DFT results

Formula	Space group	Case	Theory	Result
BaLa<sub>2</sub>SnOS	P4/nmm, no. 129	-	PBEsol	net magnetic moment μ 0.00 μ_B/atom
GeSiS3	P21/c	(100) surface	r²SCAN+rVV10	E<sub>vac</sub> − E<sub>VBM</sub> 6.07 eV
O3-NaScO<sub>2</sub>	-	neutral Vac<sub>Sc</sub> defect	r2SCAN	change in net magnetic moment per vacancy 3 Bohr magnetons
ScBr<sub>2</sub>	P6<sub>3</sub>/mmc, no. 194	-	r²SCAN+D4	energy barrier for interlayer sliding 0.79 meV Å⁻²; energy barrier for interlayer sliding at the more resistant gap if two exist 0.79 meV Å⁻²